the aqueous reaction H2O + GeH2(OH)(GeH3) → H2 + GeH(OH)2(GeH3), undissociated molecules at 1 mol/L in pure water, no explicit solvent; ωB97M-V/SMD//B3LYP-D4 (remark: checked against only a few measurements); Δ$_{r}$G(25 °C): -20.8 kJ mol⁻¹; ΔE$_{rxn}$ (electronic): -8.4 kJ mol⁻¹